Calculated properties

compound & space group & case & method & remark & result \\
\hline
Rb$_{3}$PSe$_{4}$ & I$\bar{4}$3m & - & PET-OMAD-S (machine-learned potential) & - & lowest optical phonon at the zone centre (negative if imaginary) 42.02 cm⁻¹ \\
In$_{4}$N$_{3}$P & Cm & - & PBEsol & - & volume 17.7 Å³ per atom \\
CaV$_{2}$O$_{6}$ & C2/m & - & r²SCAN & - & lowest optical phonon at the zone centre (negative if imaginary) 113.6 cm⁻¹; mean electronic relative permittivity 3.735; long-wavelength refractive index (mean over directions) 1.933 \\
ordered Zr$_{0.5}$Ti$_{0.5}$Zn$_{2}$ & Pmmm & - & SevenNet-l3i5 (machine-learned potential) & - & lowest optical phonon at the zone centre (negative if imaginary) 82.55 cm⁻¹ \\
Ta$_{3}$WCo$_{2}$ & Fmm2 & - & optB86b-vdW & - & calculated band gap 0.00 eV \\
vulcanite CuTe & Pmmn & +3% biaxial strain in the (001) plane & r2SCAN+D3(BJ) & without LO-TO splitting & top optical phonon 189 cm⁻¹ \\
NaBiHf2O6 & Imm2 & -2% uniaxial strain along [001] & HISS+SOC & - & calculated smallest direct gap 4.601 eV; energy relative to the unstrained cell 3.061 meV/atom; uniaxial stress, positive in tension -3.642 GPa \\
ZnHg4S4Te & I-4 & - & HSE06 & - & mean electron mass 0.06 electron masses \\
Cs$_{4}$BeAs$_{2}$ & R$\bar{3}$m & - & PET-OMat-S+D3(BJ) (machine-learned potential) & - & lowest optical phonon at the zone centre (negative if imaginary) 33.36 cm⁻¹; mean lattice thermal conductivity at 300 K 0.535 W/(m K); lattice thermal conductivity across the c axis at 300 K 0.542 W/(m K); lattice thermal conductivity along the c axis at 300 K 0.521 W/(m K); mean lattice thermal conductivity at 300 K with a single isotope of each element 0.535 W/(m K) \\
HfPb$_{2}$GeO$_{8}$ & Imm2 & - & PET-OMat-S+D3(BJ) (machine-learned potential) & - & lowest optical phonon at the zone centre (negative if imaginary) 51.21 cm⁻¹; mean lattice thermal conductivity at 300 K 7.332 W/(m K); mean lattice thermal conductivity at 300 K with a single isotope of each element 7.361 W/(m K) \\
Mg2Zn2SSe3 & P3m1 & - & PET-OMAD-S (machine-learned potential) & without LO-TO splitting & top optical phonon 366 cm⁻¹ \\
NaAg$_{3}$ZrSe$_{4}$ & P$\bar{4}$3m & - & GW (G0W0 from HSE06) & - & calculated smallest direct gap 2.920 eV \\
Hf3Ru3BP2 & P-62m & - & PBEsol & - & volume 14.0 Å³ per atom \\
In$_{2}$GaAs$_{2}$Sb & P3m1 & - & HSE12 & - & density of states within about 0.2 eV of the Fermi level 0.028 states/eV per atom \\
MgPbSn$_{2}$Te$_{4}$ & P2/m & - & r2SCAN0 & - & calculated smallest direct gap 1.328 eV \\
LiH2I & Pmmn & - & r2SCAN+D3(BJ) & - & density 2.783 g/cm³; mean distance to the nearest neighbour 1.782 Å; lattice constant a 4.101 Å; lattice constant b 4.107 Å; lattice constant c 9.627 Å; mean distance from the Li site to its 6 nearest neighbours 3.052 Å \\
BaLaNi$_{2}$Bi$_{2}$ & P$\bar{3}$m1 & - & SevenNet-l3i5 (machine-learned potential) & without LO-TO splitting & top optical phonon 148 cm⁻¹ \\
Y$_{4}$Ti$_{4}$Sn$_{3}$Ge & I4mm & - & PET-OMat-S (machine-learned potential) & - & elastic constant C44 38.85 GPa; Poisson's ratio (Hill average) 0.287; longitudinal speed of sound in a polycrystal 4.640 km/s; transverse speed of sound in a polycrystal 2.537 km/s; elastic Debye temperature 294.2 K \\
PtRh$_{2}$ & P$\bar{3}$m1 & - & r²SCAN & - & density of states within about 0.2 eV of the Fermi level 1.538 states/eV per atom; mean Fermi velocity 4.120 10⁵ m/s; Drude plasma energy (mean over directions) 8.420 eV; Drude plasma energy (in the basal plane) 8.776 eV; Drude plasma energy (along c) 7.660 eV; resistivity times mean free path, ρλ (mean over directions) 3.749 10⁻¹⁶ Ω m² \\
Ca2Au & Cmce & +1% uniaxial strain along [100] & r²SCAN & - & longest distance from Ca to its first shell of neighbours 2.962 Å \\
GaAl$_{2}$P$_{2}$Sb & I$\bar{4}$m2 & +2% biaxial strain in the (001) plane & MS2 & - & volume 23.5 Å³ per atom \\
Y$_{3}$Ru$_{2}$In & P4/mmm & - & r²SCAN & - & density of states within about 0.2 eV of the Fermi level 0.505 states/eV per atom \\
Cs$_{2}$MoOF$_{5}$ & I4mm & - & r²SCAN & - & lowest optical phonon at the zone centre (negative if imaginary) 55.85 cm⁻¹ \\
AlB$_{2}$N$_{3}$ & Imm2 & at 20 GPa & PBEsol on HSE06 bands + SOC & - & electron mobility at 300 K (mean over directions) 646.0 cm²/(V s); hole mobility at 300 K (mean over directions) 134.7 cm²/(V s) \\
BaPtAu$_{4}$ & Cmmm & - & r²SCAN & - & density 14.41 g/cm³; mean distance to the nearest neighbour 2.866 Å; lattice constant a 5.809 Å; lattice constant b 9.849 Å; lattice constant c 4.513 Å; mean distance from Pt to its 6 nearest neighbours 2.784 Å \\
TiCu$_{3}$ & Pm$\bar{3}$m & - & PBEsol & - & density of states within about 0.4 eV of the Fermi level 1.344 states/eV per atom; spin polarisation near the Fermi level 13.52 %; highest zone-centre vibration of the computed cell 250.6 cm⁻¹; largest spin moment on one atom 0.544 μB \\
LiFeSn$_{2}$O$_{6}$ & R3 & - & rigid-ion Morse (force field) & not the ground state; without LO-TO splitting & top optical phonon 790 cm⁻¹ \\
In5PSb4 & R3m & - & r²SCAN & - & lowest optical phonon at the zone centre (negative if imaginary) 26.89 cm⁻¹ \\
Ca2VAsO7 & Cm & -0.5% uniaxial strain along [100] & r²SCAN & - & volume 14.5 Å³ per atom \\
Sr$_{4}$SbCl$_{5}$ & Immm & on the lattice of Ba4SbCl5 & evGW@r2SCAN & - & calculated band gap 3.54 eV \\
NaYO$_{2}$ & P6$_{3}$/mmc & +2% uniaxial strain along [11-20], other dimensions held & r²SCAN & - & lowest optical phonon at the zone centre (negative if imaginary) 29.67 cm⁻¹; mean electronic relative permittivity 3.336; long-wavelength refractive index (mean over directions) 1.826 \\
Cu2Ga2O5 & R3m & - & r²SCAN & - & density 5.947 g/cm³; mean distance to the nearest neighbour 1.936 Å; lattice constant a 3.119 Å; lattice constant c 34.45 Å; mean distance from the Cu site to its 4 nearest neighbours 1.963 Å \\